Calculated properties

| Crystal | Symmetry | Case | Functional | Remark | Enthalpy of formation [eV/atom] | experiment |
|---|---|---|---|---|---|---|
| Ba2CN2I2 | C2/m | - | PET-OMAD-S (machine-learned potential) | - | -1.34 | - |
| TiPd2Zn | I4/mmm | - | PBEsol | - | -0.64 | - |
| Ba3Be3AsP2H3 | R3 | - | vdW-DF-cx | doubtful: it includes the strain energy of another functional's geometry | -0.76 | - |
| GaSnBi | I4mm | - | r2SCAN | - | 0.22 | - |
| ordered K0.25Na1.75O | Imm2 | - | HSE06 | - | -1.13 | - |
| Sc3Ru2Ir | P-3m1 | - | vdW-DF | doubtful: it includes the strain energy of another functional's geometry | -0.82 | - |
| ordered Cs0.5Rb0.5Au | Amm2 | - | PBEsol | - | -0.20 | - |
| K3TiCl6 | R-3 | - | PET-OMat-S (machine-learned potential) | - | -2.00 | - |
| coesite (SiO2) | C2/c | - | vdW-DF2 | doubtful: it includes the strain energy of another functional's geometry | -2.94 | formation enthalpy = -906.9 kJ/mol (coesite, 298 K, assessed from calorimetry and phase equilibria) |
| ordered Sn0.75Ge0.25O2 | Immm | - | rSCAN | doubtful: it includes the strain energy of another functional's geometry | -1.91 | - |
| SbVS4 | P2/m | - | LDA | doubtful: it includes the strain energy of another functional's geometry | -0.61 | - |
| WInO4 | Cmmm | - | HSE06 | doubtful: it includes the strain energy of another functional's geometry | -1.77 | - |
| InCuHfS3 | P21/m | - | PET-OMat-S (machine-learned potential) | - | -0.95 | - |
| RhBiS | P213 | - | MACE-MPA-0+D3(BJ) (machine-learned potential) | - | -0.54 | - |
| TaSnS4 | P21/m | atomically thin sheet, layer number N = 1 | rVV10 | - | -0.71 | - |
| Sc3Ni2Ga | P4/mmm | - | optB86b-vdW | doubtful: it includes the strain energy of another functional's geometry | -0.57 | - |